C10H4Cl4N2O2 (C2/c) was studied in r²SCAN+rVV10, where its distance to the convex hull equals 247 meV/atom, its cohesive energy (E_coh) equals 5.05 eV/atom and its calculated density equals 1.88 g/cm3.